First-principles data

CaCu9Cd2 [P4/mbm], crystal structure from r2SCAN by LAK + Boltzmann transport with a constant mean free path (remark: the same calculation in r2SCAN missed its lab check) -> ordinary Hall effect (OHE) coefficient in a weak a-axis magnetic field at 295 K (negative for electrons) -0.994 ×10⁻¹⁰ m³/C, low-field ordinary Hall coefficient R_H at 295 K for B ∥ c -2.44 ×10⁻¹⁰ m³/C, ordinary Hall coefficient R_0 in the weak-field limit at 295 K, averaged over directions (negative for electron-like carriers) -1.47 ×10⁻¹⁰ m³/C
Ta4Pd3Te16 [C2/m], r²SCAN geometry, b < c < a setting by PBEsol + Boltzmann transport with a constant relaxation time (remark: the same calculation in r2SCAN missed its lab check on Hall coefficients for a constant mean free path; without dispersion, so weakly bound layers or chains may lie too far apart; the mean Hall coefficient's sign depends on the scattering that is assumed; may not be converged; so anisotropic that a polycrystal's value can lie far from the mean) -> ordinary Hall coefficient R_0 in the weak-field limit at 295 K, averaged over directions (negative for electron-like carriers) -1.21 ×10⁻¹⁰ m³/C